First-principles data

Hf6PtAl2 (P-62m, hexagonal) by DFT-r2SCAN → computed bandgap energy 0.0 eV
CaAg2GeSi (I4mm, tetragonal) by r2SCAN+D3(BJ)-ATM → electronic density of states near the Fermi level (within about 0.2 eV) 0.270 states/eV per atom